Simulation summary

Q: What does r2SCAN give for the (023) surface of Re5PtB (Cmcm)?
A: The surface energy per unit area is 3.10 J/m².

Q: What does r2SCAN+rVV10 give for cobalt ditelluride (#205)?
A: The formation enthalpy is -0.18 eV/atom.
When CoTe2 (Pnnm) is measured, the formation enthalpy is -19.5 kcal/mol (measured at 603-723 K, corrected to 298 K with estimated heat capacity change, emf cell).

Q: What does r2SCAN, without spin-orbit coupling, at 300 K give for aluminium selenide (#9)?
A: The DOS effective mass of electrons mde is 0.25 m₀ and the m*_DOS,h is 3.04 m₀.

Task: estimate the HSE06 result for GaAlN2 (#33).
Answer: calculated band gap Eg 4.40 eV